PBEsol on HSE06 geometries predicts that Ge on Zr's site next to Mg on Zr's site in monoclinic ZrO2 (P21/c) (charge -1, spin 1/2, about C1 symmetry, nucleus: Zr with 7 O at 2.05 to 2.31 Å, 3.64 Å from the atom with the most spin) (remark: this charge is never the stable one; the isotropic part lacks core polarization) has an axial ⁹¹Zr hyperfine coupling b (A∥ = a + 2b) of -1.14 MHz.

DD-PBE0 on HSE06 geometries predicts that substitutional La on the Zr site complexed with substitutional Sr on the Hf site in ordered Hf$_{0.5}$Zr$_{0.5}$O$_2$ (Pc) (polar orthorhombic phase, Hf and Zr in alternate (001) planes, charge 0, spin 1/2, about C1 symmetry, nucleus: Zr with 7 O at 2.11 to 2.19 Å, 2.14 Å from the atom with the most spin) (remark: the defect's images may have set the spin's place; the isotropic part lacks core polarization) has an axial ⁹¹Zr hyperfine coupling b (A∥ = a + 2b) of 0.28 MHz.